First-principles data

| Formula | Space group | Case | Method | Remark | Result |
|---|---|---|---|---|---|
| AgScAs$_2$(100) | P4/nmm, #129 | 9.6 Å thin film | hybrid DFT (HSE06) | - | DOS near E$_F$ (about ±0.2 eV) 0.196 states/eV per atom |
| CmPd3 | - | (111) film, about 7 Å thick, with Pb for the outermost Cm | DFT (LDA) | doubtful | DOS near E$_F$ (about ±0.2 eV) 0.444 states/eV per atom |
| ZnLaAsN(11$\bar{2}$0) | R3m, #160 | 5.9 Å thin film | r2SCAN+SOC | - | DOS near E$_F$ (about ±0.2 eV) 0.796 states/eV per atom |
| CuGd | - | (110) thin film, ~12 Å thick | DFT (r2SCAN) | - | DOS near E$_F$ (about ±0.2 eV) 0.929 states/eV per atom; spin polarization P close to the Fermi level 17.71 %; largest local magnetic moment (spin contribution) 7.337 Bohr magnetons |
| Mg2Sc2Zr | - | (001) film, about 11 Å thick (on the ordered crystal's own axes), with Hg for the outermost Mg | MVS | - | DOS near E$_F$ (about ±0.2 eV) 0.981 states/eV per atom |
| Mn$_3$TaTi$_2$(110) | P4/mmm, #123 | 8.4 Å thin film | DFT-PBEsol | - | DOS near E$_F$ (about ±0.2 eV) 1.104 states/eV per atom; spin polarization P close to the Fermi level -26.28 %; largest local magnetic moment (spin contribution) 1.999 Bohr magnetons |
| IrNbSr(100) | P4/nmm, #129 | 6.8 Å thin film | DFT-PBEsol | - | DOS near E$_F$ (about ±0.2 eV) 1.400 states/eV per atom |
| AlRu$_3$Ta$_2$(101) | P4/mmm, #123 | 11.8 Å thin film | DFT (r2SCAN) | - | DOS near E$_F$ (about ±0.2 eV) 0.493 states/eV per atom |
| CaIrSn | - | (100) film, about 11 Å thick (on the ordered crystal's own axes) | DFT (r2SCAN) | - | DOS near E$_F$ (about ±0.2 eV) 0.508 states/eV per atom |
| ZrHf$_4$C$_2$N$_3$ | I4mm, #107 | - | DFT (r2SCAN) | - | DOS near E$_F$ (about ±0.2 eV) 0.235 states/eV per atom |
| Pt$_2$CoZr | - | (100) thin film, ~8 Å slab cut parallel to {110} of the tetragonal parent structure, with Ir occupying the outermost Co sites | DFT (r2SCAN) | - | DOS near E$_F$ (about ±0.2 eV) 0.727 states/eV per atom; spin polarization P close to the Fermi level -20.16 %; largest local magnetic moment (spin contribution) 2.041 Bohr magnetons |
| Cu$_2$PtSc$_4$Mg(10$\bar{1}$0) | R$\bar{3}$m, #166 | 5.4 Å thin film | HISS | - | DOS near E$_F$ (about ±0.2 eV) 0.597 states/eV per atom |
| TiSe$_2$ | R$\bar{3}$m, #166 | nanosheet, 1-layer slab | optB88-vdW | - | DOS near E$_F$ (about ±0.2 eV) 0.327 states/eV per atom |
| AlFeCrW | F$\bar{4}$3m, #216 | - | DFT-PBEsol | - | DOS near E$_F$ (about ±0.2 eV) 0.916 states/eV per atom; mean carrier speed at the Fermi energy 1.995 10⁵ m/s; spin polarization P close to the Fermi level -69.60 %; G$_{VRH}$ 121.7 GPa; Hill-averaged Young's modulus 313.1 GPa; c$_{11}$ 377.6 GPa |
| Ho1 Ru2 Si2 | I4/mmm | - | DFT-PBEsol | doubtful | DOS near E$_F$ (about ±0.2 eV) 1.179 states/eV per atom; spin polarization P close to the Fermi level -55.02 % |
| Ca2Au2Zn | - | (100) film, about 11 Å thick (on the ordered crystal's own axes), with Ba for the outermost Ca | DFT-PBEsol | doubtful | DOS near E$_F$ (about ±0.2 eV) 0.587 states/eV per atom |
| Al$_6$Cu$_7$(10$\bar{1}$1) | R$\bar{3}$m, #166 | 4.1 Å thin film | hybrid DFT (HSE06) | - | DOS near E$_F$ (about ±0.2 eV) 0.333 states/eV per atom |
| AuAg6Zn2 | C2/m | - | r2SCAN+SOC | doubtful | DOS near E$_F$ (about ±0.2 eV) 0.232 states/eV per atom |
| ordered Sn$_{0.4}$Si$_{0.2}$Ge$_{0.4}$ | C2/m, #12 | - | OFR2 | - | DOS near E$_F$ (about ±0.2 eV) 0.501 states/eV per atom |
| GaZnAg$_3$Mg(100) | P2$_1$/m, #11 | 14.8 Å thin film | DFT (r2SCAN) | doubtful | DOS near E$_F$ (about ±0.2 eV) 0.351 states/eV per atom |
| Sn$_4$AgSb$_5$ | I4/mmm, #139 | - | DFT (LDA) | - | DOS near E$_F$ (about ±0.2 eV) 0.531 states/eV per atom |
| MgZrRhZn | F-43m | (110) surface, 6.8 Å film | DFT-PBEsol | - | DOS near E$_F$ (about ±0.2 eV) 0.793 states/eV per atom |
| CaZn2Sn2 | I4/mmm | (100) surface, 6.7 Å film | DFT (r2SCAN) | - | DOS near E$_F$ (about ±0.2 eV) 0.510 states/eV per atom |
| Cu$_4$Y$_3$Si$_2$(001) | C2/m, #12 | 7.7 Å thin film | hybrid DFT (HSE06) | - | DOS near E$_F$ (about ±0.2 eV) 0.369 states/eV per atom |